First-principles data

Within r²SCAN, BaSc2Te4 (space group Pnma) is found to have a G of 26 GPa and a Young's modulus of 65 GPa.

Within r²SCAN, Gd4NiSi3O13 (space group P63) is found to have a G of 55 GPa and a Young's modulus of 147 GPa.

Mn7Pt24Bi (space group Pm-3m) was studied in r²SCAN, where its G equals 77 GPa and its Young's modulus equals 208 GPa.

Within r²SCAN, Ga36AsN35 (space group Pm) is found to have a G of 109 GPa and a Young's modulus of 273 GPa.

Within r²SCAN, Ta5Ni13Pd2 (space group I4/m) is found to have a G of 101 GPa and a Young's modulus of 265 GPa.

kotulskite (PdTe) (space group P63/mmc) was studied in r²SCAN, where its G equals 20 GPa and its Young's modulus equals 56 GPa.

BiPtTe (space group P-3m1) was studied in r²SCAN, where its G equals 17 GPa and its Young's modulus equals 44 GPa.

Within r²SCAN, Y6Ni23 (space group R3m) is found to have a G of 61 GPa and a Young's modulus of 160 GPa.

ZnSiSe (space group Pmn21) was studied in r²SCAN, where its G equals 39 GPa and its Young's modulus equals 99 GPa.

Rb2LiAlAs2 (space group Ibam) was studied in r²SCAN+rVV10, where its G equals 16 GPa and its Young's modulus equals 41 GPa.

KMoO2 (space group R-3m) was studied in r²SCAN+U, where its G equals 57 GPa and its Young's modulus equals 146 GPa.

ScZrFe4 (space group F-43m) was studied in r²SCAN, where its G equals 81 GPa and its Young's modulus equals 202 GPa.

Within r²SCAN+rVV10, AcP (space group Fm-3m) is found to have a G of 45 GPa and a Young's modulus of 112 GPa.

Within r²SCAN, NaTa2Si4N8 (space group Pnnm) is found to have a G of 85 GPa and a Young's modulus of 212 GPa.

Ti7Ni3Pt6N3 (space group Pm-3m) was studied in GGA-PBEsol, where its G equals 107 GPa and its Young's modulus equals 279 GPa.

Ag2MgSnTe4 (space group I-42m) was studied in r²SCAN+rVV10, where its G equals 12 GPa and its Young's modulus equals 33 GPa.